First-principles data

Crystal, Symmetry, Case, Method, Remark, Result
gaseous SnHBr2, -, name: dibromohydridotin, binary-encounter-Bethe (BEB) theory on Hartree-Fock orbitals with an ωB97M-V threshold, this method missed its lab check, maximum of the total ionization cross section σ_ion(E) for electron collisions 12.2 Å²
a shorted capacitor of wurtzite AlN (0001) between V(111) electrodes, -, "8 cation planes thick, bcc V strained to fit the film, abrupt single-domain model", RPBE on r2SCAN+rVV10 geometries, the same calculation in r2SCAN+rVV10 missed its lab check; an electrode reconstructed; includes any change in the interface's bonding, ferroelectric modulation of the electron barrier height (polarisation away from minus towards the electrode) 0.26 eV
gas-phase reaction Nb(OH)Cl4 + H2O → Nb(OH)2Cl3 + HCl, -, -, CCSD(T)//ωB97X-D3(BJ), the same calculation in ωB97M-V missed its lab check on transition metals' reaction enthalpies, ΔH of reaction at 298 K -5.5 kJ/mol
unsupported (111) nanosheet comprising 6 cationic layers of m-ZrO2 (P21/c), -, "clean surfaces, 2 La substituting for Zr and 1 O vacancy per 49 Å² cell, dopants in the central layers", PBEsol on r2SCAN+rVV10 geometries, not checked against measurements, La dopant formation energy with hexagonal La2O3 as source and monoclinic ZrO2 as sink 0.735 eV per La; magnitude of the doping-induced change in the vacuum-level step 0.41 eV
Al7BN8, Cm, "Na substitutional on Al (Na(Al)), alloy with ordered site occupancy, 4b crystallographic site with 4 adjacent nitrogen atoms, 1.90 Å away on average", r²SCAN, this charge state isn't settled, distance between Na and its nearest neighbor N in the -2 charge state 2.13 Å; sodium displacement from the lattice site in the -2 charge state 0.09 Å
Si(100)-(2×1) with the dangling bond of every dimer atom saturated by one F, -, "N atom (bonded to 2 C and Hf; N-C 1.45 Å, N-Hf 2.06 Å) of intact adsorbed HfCp(NMe2)3, coverage = 0.85/nm2", r2SCAN on r2SCAN+rVV10 geometries, "partly dissociated, with a bond stretched by over 18%; at best metastable, as a reacted form is lower", "net Bader charge of the nitrogen atom in the ground state -1.28 e; Bader charge on N in the core-hole state, including the charge of the hole -1.20 e; Bader electron gain ΔN of the adsorbate in response to core ionization (overestimates the transferred charge) 0.14"
amorphous SiO2 surface bearing 1.4 free OH groups per square nanometer, -, "etch step (*O)2Si(OH)2 + H2O(g) → (*O)Si(OH)3 + *OH (H2O breaking the Si-O back bond; once the site has reacted with 1 H2O), at the silicon atom originally bound to oxygen at 1.61, 1.62, 1.63 and 1.63 Å, with the 1.63 Å bond being cleaved, 1.45 nm² slab model", transition-state theory on HSE06-D3(BJ)//r2SCAN+rVV10 with a ωB97M-V cluster correction, "r2SCAN+rVV10 missed its lab check on barriers; a higher saddle may lie on the way; one patch of a glass that a learned potential made; one site of one small amorphous model; the surface is metastable, as it has a lower form", log10(r/s⁻¹) for barrier crossing per vacant site from the gas at 1 Torr and 25 °C -13.7; log10(r/s⁻¹) for barrier crossing per vacant site from the gas at 1 Torr and 250 °C -7.2; log10(r/s⁻¹) for barrier crossing per vacant site from the gas at 1 Torr and 600 °C -3.7; log10 of the rate constant in s⁻¹ for reaction from the adsorbed state at 25 °C -11.7; log10 of the rate constant in s⁻¹ for reaction from the adsorbed state at 250 °C -1.5; log10 of the rate constant in s⁻¹ for reaction from the adsorbed state at 600 °C 3.9
GaP, F-43m, "Te substituting for P at the Ga core of the Lomer edge dislocation, Burgers vector 1/2⟨110⟩, line along ⟨110⟩, glide plane (001), core structure: 5/7 ring, one defect per 15.4 Å of line", dielectric-dependent r2SCAN hybrid on r2SCAN geometries, "the same calculation in r2SCAN missed its lab check in Si; includes the potential of a charged line, which depends on the cell; the crystal between the cell's cores is strongly sheared", "dislocation binding energy of the defect with charge +1, positive if attractive 1.34 eV"
a free-standing (101) film of 8 cation layers cut from polar orthorhombic (Pca21) ZrO2, -, "polar axis c, with 2 × (F⁻ added on the positive face and O replaced by F on the negative face) per 37 Å² cell", LDA on r2SCAN+rVV10 geometries, not checked against measurements; includes the effect of the field from its faces' net charge; the bare film is only metastable, "ΔE per added surface charge pair vs. the bare slab (HF consumed, H2O released, ΔE < 0 is favorable) -3.096 eV"
reaction AlH(acac)* → AlH* + acac* on Al/Cu-terminated θ-CuAl2(101), -, acac: acetylacetonate, optB88-vdW//rev-vdW-DF2, the same calculation in rev-vdW-DF2 missed its lab check, activation energy (Ea) relative to the adsorbed reactant state 1.39 eV
amorphous phase of In-Ga-Zn-O with 1:3:6 cation stoichiometry, -, "Zn atom (bonded to 4 O; 3.98 Å from the defect) at interstitial H (charge +1; as a hydroxyl; nearest metals Ga at 2.4 Å, Ga at 2.5 Å, Zn at 2.6 Å, Zn at 2.7 Å and Ga at 2.9 Å)", r²SCAN, "not checked against measurements; a learned potential made the glass; without the cell's charged background, about 0.2 eV higher per unit of positive charge; with the core hole its sign may differ", "ΔEB(Zn 1s, initial state) with respect to the pristine-film Zn average 0.05 eV; Zn 1s binding energy shift in the initial-state approximation, relative to the same atom without the defect 0.16 eV"
"fluorinated TiO2 anatase (101) carrying 5.2 atop and 5.2 bridging F per square nanometre, after each of 3.4 O per square nanometre was replaced by 2 F", -, lateral cell area of 1.16 nm², r2SCAN+rVV10, "a rebuilt layer, which a real surface needn't reach", vacuum-referenced VBM of the slab's upper half -9.74 eV; E_LUMO − E_vac for the upper half of the slab -6.89 eV
oxidation of the Ge–H bond in the Ge cluster model Ge(GeH3)2F-H by peracetic acid in aqueous solution, -, "3 extra explicit H2O, [etchant] = 1 M, multistep oxidation pathway", ωB97M-V/SMD//B3LYP-D4, "this method missed its lab check; probably too high, as this functional overestimates saddles with a long O-O bond", "electronic energy of the second transition state relative to the separated reactants (Ge-O forms, H-O forms, Ge-H breaks and O-O breaks) 75.2 kJ/mol"
the reaction NH3* → NH2* + H* on Ru(0001) precovered with 2.9 PF3 per nm², -, 1.02 nm² cell, harmonic transition-state theory on r2SCAN+rVV10//rev-vdW-DF2, the same calculation in rev-vdW-DF2 missed its lab check on clean surfaces' barriers, "lg(k_fwd/s⁻¹) at 200 °C 0.4; lg(k_fwd/s⁻¹) at 300 °C 2.5; lg(k_fwd/s⁻¹) at 400 °C 4.0; log10 of the reverse rate constant in s⁻¹ at 300 °C, per site at unit coverages 1.4"
single tungsten adatom on Mo(110) whose surface layer is a quarter Pb, -, -, transition-state theory on RPBE with r2SCAN+rVV10's prefactor, "not checked against measurements; the adatom is metastable, as it's lower once it enters or rearranges the surface; the added element's arrangement is assumed; the prefactor is assumed, and may be tenfold off", exchange frequency per pathway with a surface atom at 25 °C 7.3e-13 s⁻¹; exchange frequency per pathway with a surface atom at 100 °C 6.5e-08 s⁻¹; exchange frequency per pathway with a surface atom at 250 °C 0.028 s⁻¹; exchange frequency per pathway with a surface atom at 400 °C 38 s⁻¹
InP (F-43m) with Sc on 6.25% of the In sites (1.2×10²¹ cm⁻³), -, "periodic array of neutral dopants, at the undoped r2SCAN+rVV10 lattice, no spin-orbit coupling", r²SCAN, not checked against measurements, electron–dopant scattering potential (rms matrix element × cell volume) for states 1.07 Å⁻¹ apart and 0.81 eV from the band edge 77 eV Å³
clean (001)-oriented monoclinic HfO2 surface, -, "Ru atom (bonded to 7 C, and to O of the surface) of intact adsorbed Ru(EtCp)2, coverage = 0.95/nm2", HSE06 ΔSCF on r2SCAN+rVV10 geometries, "not checked against measurements; the surface is metastable, as it has a lower form; partly dissociated, with a bond stretched by over 18%; a bond of the surface opens; less sure for a transition metal in a compound", core-level Ru 3d5/2 binding-energy shift (relative to Ru bonded to 10 C in gaseous Ru(EtCp)2) 0.57 eV
TaN, P-6m2, "Sc substitutional on Ta (Sc(Ta)), chemical-potential range limited by precipitation of the pure elements or by vacancies forming spontaneously, without other compounds as competing phases", RPBE on r2SCAN geometries, not checked against measurements, "solution energy of Sc under Ta-rich conditions, relative to bulk Sc -0.12 eV; solution energy of Sc under N-rich conditions, relative to bulk Sc -2.01 eV"
polar o-phase (Pca21) Hf0.5Zr0.5O2 (111) film with 6 layers of metal ions and vacuum on both sides, -, "polar axis c, Hf and Zr in alternate planes, with 1 × (OH⁻ added on the positive face and H⁺ added on the negative face), doped with 1 Ti for Hf per 45 Å² cell, dopants in the outermost cation layer at the polarization's negative face", r2SCAN on r2SCAN+rVV10 geometries, the same calculation in r2SCAN+rVV10 missed its lab check, "E_seg (vs. middle of the film, negative = favorable) -0.294 eV per Ti"
amorphous In-Ga-Zn oxide (In:Ga:Zn = 10:1:1), -, "Zn atom (bonded to 4 O; to 5 O without the defect; 2.91 Å from the defect) at an O vacancy holding two H (charge 0; as two H on metals; the missing O was bonded to 2 In and 1 Ga; nearest metals In at 1.8 Å, In at 2.1 Å, Ga at 2.9 Å, In at 3.2 Å and In at 3.5 Å)", r²SCAN, not checked against measurements; a learned potential made the glass; with the core hole its sign may differ, "ΔEB(Zn 1s, initial state) with respect to the pristine-film Zn average 0.51 eV; Zn 1s binding energy shift in the initial-state approximation, relative to the same atom without the defect 0.39 eV"
zincblende Si0.5Ge0.5, F-43m, "Ag substitutional on Si (Ag(Si)), an ordered alloy, charge 0, spin 1/2, about Cs symmetry, nucleus: Ge with 3 Si at 2.38 to 2.40 Å and 1 Ag at 2.54 Å, with the most spin, mean of 2 alike", PBEsol on HSE06 geometries, "not the lowest state that a search found; not HSE06's ground state; may be spin-contaminated; sensitive to the k-mesh; rough, as it's sensitive to the k-mesh; the isotropic part lacks core polarization", ⁷³Ge Fermi contact hyperfine interaction -28.5 MHz; b(⁷³Ge) (hyperfine tensor with A∥ = a + 2b) -8.48 MHz
4H-SiC, -, "S substitutional on C paired with a C-site vacancy (S(C)–V(C)), 4H polytype, charge +1, spin 1/2, on the hexagonal site of C and the quasi-cubic site of C, about Cs symmetry, nucleus: C with 4 Si at 1.87 to 1.90 Å, 1.88 Å from the atom with the most spin, mean of 2 alike", HSE06, -, ¹³C Fermi contact term a 24.5 MHz; dipolar ¹³C hyperfine coupling constant T (A∥ = a_iso + 2T) 7.34 MHz; ∫(ρ↑ − ρ↓) dV over the atom's Voronoi cell 0.069 electrons; net s-electron spin within the atom's projector augmented-wave sphere 0.005 electrons; p-orbital spin population in the atom's PAW sphere 0.038 electrons
hydroxyl-terminated α-Al2O3(0001) (15.3 μ-OH/nm²), -, "band of the Al-O stretch of OH bonded to two Al (3 modes per cell) at the reacting site after the step O-H* + HfCl4 → O-HfCl3* + HCl, lateral cell size 1.4 nm²", PBEsol, the product may have lower forms, mean length of the bonds involved in the stretch 1.810 Å
MgO, -, "Li substitutional on Mg paired with a Sc substitutional on Mg (Li(Mg)–Sc(Mg)), charge +1, spin 1/2, about Cs symmetry, nucleus: O with 6 Mg at 2.08 to 2.13 Å, 2.94 Å from the atom with the most spin, mean of 2 alike", DD-PBE0 on HSE06 geometries, "HSE06, which gave the structure, may spread the hole too far", isotropic ¹⁷O HFCC -1.78 MHz; ¹⁷O anisotropic hfi parameter (A∥ − a)/2 -4.40 MHz; ¹⁷O quadrupole coupling constant -0.68 MHz; ∫(ρ↑ − ρ↓) dV over the atom's Voronoi cell 0.023 electrons
ferroelectric Pca2_1 Hf0.5Zr0.5O2(001) film sandwiched between Ta-terminated TaN(111) electrodes under short-circuit conditions, -, "8 cation planes thick, ordered alloy, rock-salt TaN strained to fit the film, abrupt single-domain model, polarization counted from cubic fluorite, with 1/2 O added and 1/2 H added for each outermost cation at its top interface, polarized away from the top interface", PBEsol with a finer k-mesh on r2SCAN+rVV10 geometries, not checked against measurements; an electrode reconstructed; an electrode reconstructed in the reference capacitor; includes any change in the interface's reconstruction, "ΔE (stoichiometric to hydroxylated interface, O2 and H2 references, 0 K, uncorrected) -5.23 eV per OH added"
diamond (C), -, "Li substitutional (Li(C)), N↑ − N↓ equivalent to 2 μB at q = +1 and 3 μB at q = 0", r²SCAN, the spin is unsure; such energies were too low in their lab check, "Eem^vert (e⁻ capture, initial q = +1) 3.46 eV; vertical optical transition energy for electron ionization at q = 0 4.05 eV; Eem^vert (h⁺ capture, initial q = 0) 0.31 eV; vertical absorption energy for exciting a valence band electron to the defect at charge +1 0.90 eV"
single germanium atom on the (0001) face of magnesium, -, -, transition-state theory on r2SCAN+rVV10, "this method missed its lab check on barriers; only a scale, as the barrier is under 3 kT", jump rate per path along the easiest diffusion direction at 100 °C 1.9e+11 s⁻¹; jump rate per path along the easiest diffusion direction at 250 °C 4e+11 s⁻¹; jump rate per path along the easiest diffusion direction at 400 °C 6.1e+11 s⁻¹
perovskite SrZrO3 with 1 V_Zr + 2 V_O per 8 f.u., -, "lowest-energy config. found, stress = 0, SG P1, pseudocubic a ≤ b ≤ c", PBEsol on r2SCAN+rVV10 geometries, this method missed its lab check; the perovskite cell is partly reconstructed, electronic dielectric constant along a 4.18; b-axis optical permittivity 4.19; high-frequency relative permittivity parallel to the c axis 4.15
Ni3Si, Pm-3m, Al on Ni's site, optB86b-vdW on r2SCAN geometries, not checked against measurements, heat of solution of aluminum (references: bulk Al and bulk Ni) -0.45 eV
Mn substituting for Mo at the (114)[1-10] symmetric tilt grain boundary in C11b MoSi2, -, one solute atom per 0.81 nm², r²SCAN, not checked against measurements; the host has moments that may be an artifact; the fracture surfaces are metastable, "Rice-Wang embrittlement energy per solute atom, signed negative for embrittlers and positive for cohesion enhancers, solute at its lowest-energy site on either fracture surface -0.90 eV; change in work of separation per unit area (solute at its most stable site on either fracture surface) -0.18 J m⁻²; FS segregation energy of the solute from a substitutional site in bulk MoSi2, minimum-energy site on either fracture surface (negative = bound) -1.74 eV"
"shorted PbZr0.5Ti0.5O3-based FeCAP (P4mm phase, (001) orientation) with Cu(001) electrodes", -, "16 cation planes thick, ending in (Zr,Ti)O2 below and PbO above, ordered alloy, fcc Cu strained to fit the film, single domain, polarized away from the top interface", RPBE on r2SCAN+rVV10 geometries, the same calculation in HSE06 missed its lab check; an interface reacted; a band edge may be pinned at the Fermi level, conduction-band offset from the electrode Fermi level (P away from the interface) 0.86 eV; electron Schottky barrier height with polarization pointing toward the interface 0.22 eV; hole injection barrier at the electrode from which the polarization points away 1.63 eV; EF − EV at the interface that the polarisation points towards 2.27 eV
amorphous InGaZnO4 generated with a cooling rate of 270 K/ps, -, "O atom (of a hydroxyl; neighbours Ga at 1.93 Å (which has 4 O), Zn at 2.00 Å (4 O), Ga at 2.29 Å (5 O); H at 0.968 Å; 0.97 Å from the defect) at interstitial H (charge +1; as a hydroxyl; nearest metals Ga at 2.5 Å, Zn at 2.5 Å, Ga at 2.7 Å, Ga at 3.4 Å and In at 3.4 Å), broadening of 1 eV, energy axis shifted so the ZnO peak matches experiment", r2SCAN with a full core hole, such values missed their lab check; a learned potential made the glass, "E_onset (O K-edge, σ = 0.25 Mb) 533.85 eV; spectral centroid Ec of the oxygen K-edge absorption in the range 528 to 548 eV 539.47 eV; 1st peak energy in O K-XANES (of 3 peaks) 537.0 eV; O K-edge absorption peak energy (2nd of 3 peaks) 541.7 eV; O K-edge photoabsorption peak location (no. 3 of 3) 545.9 eV"